First-principles data

Calculations on a surface Ga atom (bonded to 3 N, and to N of the adsorbate; level with the adsorbate-free surface's top heavy atom; Ga-N 1.92 to 1.96 Å, Ga-adsorbate N 1.96 Å) beside intact adsorbed Ti(NMe2)4 on clean (10-10)-oriented GaN surface (θ = 1.01 nm⁻²) with PBEsol ΔSCF on r2SCAN+rVV10 geometries (remark: its lab check passed, but had no case like this; partly dissociated, with a bond stretched by over 18%) yield a gallium 2p3/2 core-electron binding energy shift (ΔCEBE) from the same level in the substrate of 0.33 eV.
Calculations on a surface Ga atom (bonded to 3 O, and to Cl of the adsorbate; 0.1 Å below the adsorbate-free surface's top heavy atom; one of 4 alike) beside reacted Si2Cl6 (split into Cl4Si2 (on O) and 2 × Cl (on Ga)) on bare (010) β-Ga2O3 (θ = 0.73 nm⁻²) with PBEsol ΔSCF on r2SCAN+rVV10 geometries (remark: its lab check passed, but had no case like this; the surface is metastable, as it has a lower form; other products may be lower) yield a gallium 2p3/2 core-electron binding energy shift (ΔCEBE) from the same level in the substrate of 0.33 eV.